methylated a-SiO2 (SiOCH model) with 2.8 Si-CH3 and 1.4 OH per nm², reaction iPrOH → OiPr* + H* (by O-H scission, opening one of the surface's Si-O bonds; iPrOH = isopropanol), cell footprint 1.45 nm², gas pressure set to 10 Pa by transition-state theory on HSE06-D3(BJ)//r2SCAN+rVV10 (remark: r2SCAN+rVV10 missed its lab check on sticking probabilities; one patch of a glass that a learned potential made; the slab may have a lower form; with estimated vibrations) -> decadic logarithm of the rate coefficient in s⁻¹ for reaction out of the adsorbed state at 250 °C -2.4